Computed values

With r2SCAN, we obtain for an In atom (bonded to 5 O; to 6 O without the defect; 2.43 Å from the defect) at an O vacancy holding one H (charge -1; as H on metal; the missing O was bonded to 4 In; nearest metals In at 2.0 Å, In at 2.2 Å, In at 2.4 Å, In at 2.6 Å and Ga at 3.4 Å) in amorphous indium-gallium oxide (2:1 In:Ga) (remark: such values missed their lab check, which had only other elements; a learned potential made the glass; it may ionize in a larger cell; metals trap two of the electrons, and in HSE06 such forms are almost never as stable as charge +1; includes a lasting rearrangement of the glass) a ¹¹⁵In quadrupolar coupling constant C_Q of 112 MHz and an asymmetry parameter of the nuclear quadrupole interaction of 0.79.